Q: What does DFT (r2SCAN) give for BaSr4Mg (space group Amm2)?
A: The density is 2.781 g/cm³, the mean distance to the nearest neighbour is 4.018 Å, the lattice constant a is 6.720 Å, the lattice constant b is 12.52 Å, the lattice constant c is 7.267 Å and the mean distance from the Mg site to its 12 nearest neighbours is 4.126 Å.